Calculations on Mg3Ir2Cu(100) in Cmmm (slab thickness = 6.4 Å) with PBEsol yield an electronic density of states near the Fermi level (within about 0.2 eV) of 0.553 states/eV per atom.